Formula & Case & Functional & Remark & Result \\
\hline
an isolated pair of neutral Co and Os atoms & lowest electronic state found, spin-unrestricted & scalar-relativistic r2SCAN & - & net number of unpaired spins (0.8 Å apart) 3; net number of unpaired spins (0.9 Å apart) 3; net number of unpaired spins (1 Å apart) 3; net number of unpaired spins (1.1 Å apart) 1; net number of unpaired spins (1.2 Å apart) 1; net number of unpaired spins (1.3 Å apart) 1 \\
an isolated pair of neutral Br and Tc atoms & lowest electronic state found, spin-unrestricted & scalar-relativistic Hartree-Fock & unlike r2SCAN's & net number of unpaired spins (1.2 Å apart) 4; net number of unpaired spins (1.3 Å apart) 4; net number of unpaired spins (1.4 Å apart) 4; net number of unpaired spins (1.5 Å apart) 4; net number of unpaired spins (2 Å apart) 6; net number of unpaired spins (2.2 Å apart) 6 \\
neutral Fe atom interacting with a neutral Y atom in vacuum & for the lowest-energy unrestricted determinant found & scalar-relativistic MP2 & less sure, as one determinant describes the pair poorly; unlike r2SCAN's & net number of unpaired spins (2 Å apart) 3 \\
neutral As atom interacting with a neutral Zr atom in vacuum & for the lowest-energy unrestricted determinant found & scalar-relativistic CCSD(T) & unlike r2SCAN's & net number of unpaired spins (1.5 Å apart) 1; net number of unpaired spins (1.6 Å apart) 1 \\